At the Stillinger-Weber (force field) level, Cd4HgSSe4 [R3m] shows a G_VRH of 29.90 GPa, a Young's modulus (Voigt–Reuss–Hill average) of 75.85 GPa, an elastic stiffness c11 of 97.53 GPa, an elastic stiffness c12 of 34.64 GPa, an elastic stiffness c13 of 31.61 GPa and an elastic stiffness c33 of 100.9 GPa.